With r2SCAN+rVV10, we obtain for monoclinic Y₆SnSb₂Te₃ (#12) an occupation n_5s per Sb atom of 1.5, a band center ε_5s − E_F of occupied Sb states of -9.93 eV, an occupation n_5p per Sb atom of 3.9, a band center ε_5p − E_F of occupied Sb states of -3.00 eV, an occupation n_5s per Te atom of 1.6 and a band center ε_5s − E_F of occupied Te states of -12.61 eV.
Calculations on rhombohedral Y₈PTe₄S₃ (#166) with r2SCAN+rVV10 yield an occupation n_4d per Y atom of 2.2, an occupation n_3p per P atom of 3.9, a band center ε_3p − E_F of occupied P states of -3.63 eV, an occupation n_5s per Te atom of 1.6, a band center ε_5s − E_F of occupied Te states of -12.45 eV and an occupation n_5p per Te atom of 4.6.
Calculations on monoclinic Cs₃Pb₂CuF₉ (#12) with HSE06 yield a size of the largest magnetic moment inside any copper atomic sphere of 0.82 μB.
Calculations on orthorhombic Y₅Al₂Sb₂ (#64) with r2SCAN+rVV10 yield a principal component of the electric field gradient at the aluminum site of 1.24 ×10²¹ V/m², an Al-site field-gradient asymmetry parameter of 0.06, an Al NQCC (absolute value) of 4.41 MHz, a maximum aluminum nuclear quadrupole resonance (NQR) frequency of 1.32 MHz, a principal component of the electric field gradient at the antimony site of 1.65 ×10²¹ V/m² and a Sb-site field-gradient asymmetry parameter of 0.29.
Calculations on tetragonal ThNiAs (#109) with r2SCAN yield a real part of the dielectric function at 633 nm of 9.0 and an imaginary part of the dielectric constant at a wavelength of 633 nm of 17.
Calculations on orthorhombic SrIn₂Bi₂ (#63) with r2SCAN+rVV10 yield an atomic volume of 30.9 A^3/atom.
With r2SCAN shifted to the HSE06 gap+SOC, we obtain for monoclinic Li₂Pb₃Cl₈ (#12) an E_onset (direct absorption, α = 1/μm) of 4.05 eV, a calculated energy difference ΔE (absorption onset minus band gap) of 0.25 eV, an E_onset (direct absorption, α = 10/μm) of 4.36 eV, an α at 589 nm (direct transitions only) of 0.00 per μm and a theoretical maximum power conversion efficiency of a 0.5 μm thick solar cell from direct absorption of 0.0 %.
With r2SCAN, we obtain for monoclinic HfMnAs (#11) a plasma energy ħω_p of 2.02 eV, a root mean square (RMS) electron velocity on the Fermi surface of 2.34 ×10⁵ m/s, a product of electrical resistivity ρ and carrier mean free path λ of 30.8 ×10⁻¹⁶ Ω m², a minimum plasma frequency of 1.75 eV, a maximum plasma energy ħω_p of 2.32 eV and a figure of merit ρλ along the optimal transport axis of 24.4 ×10⁻¹⁶ Ω m².
With r2SCAN+rVV10, we obtain for tetragonal Ba₂Au₃ZnBi₄ (#115) an occupation n_5p per Ba atom of 6.0, a band center ε_5p − E_F of occupied Ba states of -14.30 eV, an occupation n_5d per Au atom of 9.7, a band center ε_5d − E_F of occupied Au states of -4.79 eV, an occupation n_3d per Zn atom of 10 and a band center ε_3d − E_F of occupied Zn states of -7.75 eV.
With r2SCAN, we obtain for orthorhombic AgCdVO₄ (#62) a formation energy per atom of -1.76 eV atom⁻¹.
Calculations on hexagonal Ba₅In₅Sn (#187) with r2SCAN yield a N_5d(E_F) of Ba in states/(eV·Ba atom) of 0.29, a N_5s(E_F) of In in states/(eV·In atom) of 0.021, a N_5p(E_F) of In in states/(eV·In atom) of 0.29, a N_5s(E_F) of Sn in states/(eV·Sn atom) of 0.004 and a N_5p(E_F) of Sn in states/(eV·Sn atom) of 0.44.
Calculations on rhombohedral ZnGa₆Al₁₂ (#148) with r2SCAN yield a Ga NQCC (absolute value) of 10.4 MHz and a maximum gallium nuclear quadrupole resonance (NQR) frequency of 5.59 MHz.